Calculated properties

- first intermediate in the aqueous cleavage of the Ge-Ge bond of Ge(GeH3)(OH)2-GeH3 (a cluster model of germanium) by OH⁻, 2 further explicit waters, etchant at 1 mol/L, associative path; at this point: adduct: B3LYP-D4/C-PCM Ge–Ge distance to the leaving group 2.448 Å
- Co_Ru substitutional defect at the coincidence-site interface of RuAl(110) and cubic (3C) SiC(111) with Si termination, one solute per 1.64 nm² of interface, lattice-matched at 13:20 surface cells with a 16.1° twist, mismatch strain of 0.8% and -1.3% taken up by SiC: PBEsol (remark: the same calculation in r2SCAN missed its lab check; an idealized interface, with no sites tried inside the SiC) change in Griffith work of interfacial separation per solute atom (Rice-Wang, negative if embrittling), solute on the RuAl fracture surface 0.07 eV